DFT results

When the reaction Mo(MeCp)(CO)2(NO) → Mo(CO)2(NO)* + MeCp* (Mo(MeCp)(CO)2(NO) = dicarbonyl(methylcyclopentadienyl)(nitrosyl)molybdenum) on a-MoO3 with 4.1 OH/nm² (Mo native oxide model) (supercell area of 1.46 nm²) is calculated with r²SCAN+rVV10 (remark: a structure isn't fully relaxed; one patch of a glass that a learned potential made; the saddle may be that of another motion), the d_TS(Mo–O) of the bond formed in the reaction is 2.15 angstrom, the d_TS(C–Mo) of the bond formed in the reaction is 2.96 angstrom, the Mo-C interatomic distance at the TS geometry (min. of 5 bonds broken in the reaction) is 2.66 angstrom, the longest molybdenum–carbon distance in the transition state among the 5 such bonds broken in the reaction is 4.01 angstrom and the lower bound on the imaginary frequency along the reaction coordinate at the transition state is 26 cm⁻¹.
When the reaction O-H* + Ru(tmm)(CO)3 → O-Ru(CO)3(tmm·H)* (Ru(tmm)(CO)3 = tricarbonyl(trimethylenemethane)ruthenium) at a full inhibitor layer of (dimethylamino)trimethylsilane (bound by SiMe3(NMe2) + H* → SiC3H9* + C2H7N; 2.5 per nm²), less one molecule per cell, on OH-terminated α-cristobalite SiO2(101) (single silanols, 4.9 OH/nm²) (1.63 nm² supercell, gas pressure 10 Pa) is calculated with transition-state theory on ωB97M-V//r²SCAN+rVV10 (remark: not checked against measurements; the product can fall back, so it assumes a further step that takes 1 s; with estimated vibrations), the lg(r_net / s⁻¹) per site, competing pathways excluded, T = 150 °C is -9.3, the lg(r_net / s⁻¹) per site, competing pathways excluded, T = 250 °C is -7.9 and the lg(r_net / s⁻¹) per site, competing pathways excluded, T = 350 °C is -8.4.
We ran r²SCAN+rVV10 on the reaction [C6H7N]* + HfCl4 → [C6H7N]·HfCl4 at a full inhibitor layer of aniline (bound by aniline → aniline*; 3.3 per nm²) on a-HfO2 with 6.7 F/nm² (supercell area of 1.19 nm²) (remark: an unconfirmed saddle; one patch of a glass that a learned potential made; the slab has a lower form) and found that its Bader atomic charge of the N atom taking part in the reaction, at the transition state is -1.22 e.
We ran optB88-vdW//r²SCAN+rVV10 on tricarbonyl(trimethylenemethane)ruthenium adsorbed on a full inhibitor layer of (dimethylamino)trimethylsilane (bound by SiMe3(NMe2) → SiMe3(NMe2)*; 0.9 per nm²) on a-Al2O3 with 7.2 F/nm² (supercell area of 1.11 nm²) (remark: not checked against measurements; one patch of a glass that a learned potential made; the slab has a lower form) and found that its energy change on adsorption of the intact molecule (negative if bound) is -1.09 eV.
We ran optB88-vdW//r²SCAN+rVV10 on the reaction [C6H5N]H* + TiBr4 → [C6H5N]TiBr3* + HBr at a full inhibitor layer of aniline (bound by aniline → C6H6N* + ½ H2; 4.5 per nm²), less one molecule per cell, on bare TiN(100) surface (supercell area of 1.78 nm²) (remark: not checked against measurements; from a constrained structure, not a true saddle; the top may be a constrained point on the way into the layer) and found that its saddle-point energy relative to the isolated reactants is -0.21 eV.
We ran transition-state theory on rev-vdW-DF2//r²SCAN+rVV10 on the reaction CoCp(CO)2 → Co(C5H5)(CO)* + CO* (CoCp(CO)2 = dicarbonyl(cyclopentadienyl)cobalt) at a full inhibitor layer of acetic acid (bound by AcOH → C2H3O2* + ½ H2; 7.6 per nm²) on clean ruthenium (0001) surface (1.57 nm² supercell, gas pressure 10 Pa) (remark: not checked against measurements; from a constrained structure, not a true saddle; its electronic state is in doubt; the final products' energy is unknown; the inhibitors move aside, over an unknown barrier; with estimated vibrations) and found that its lg(r_net / s⁻¹) per site, competing pathways excluded, T = 150 °C is -80.0, its lg(r_net / s⁻¹) per site, competing pathways excluded, T = 250 °C is -65.0 and its lg(r_net / s⁻¹) per site, competing pathways excluded, T = 350 °C is -54.8.
When the reaction Ge-H* + MoO2Cl2 → Ge-(MoO2Cl2·H)* on Si0.5Ge0.5(100)-(2×1), with one H on each dimer atom (1.22 nm² cell) is calculated with HSE06-D3(BJ)//r²SCAN+rVV10 (remark: r2SCAN+rVV10 missed its lab check on barriers; one random arrangement of the alloy), the energy barrier with respect to the adsorbed state is 1.00 eV and the saddle-point energy relative to the isolated reactants is 0.34 eV.
We ran r²SCAN+rVV10 on the reaction MoH(MeCp)(CO)(NO)* + H2 → MoH2(CO)(NO)* + MeCpH on Si(100)-(2×1), with one H on each dimer atom, carrying the product of Mo(MeCp)(CO)2(NO) → Mo(MeCp)(CO)(NO)* + CO (1.18 nm² cell) and found that its newly formed Mo-H bond length in the product is 1.69 angstrom.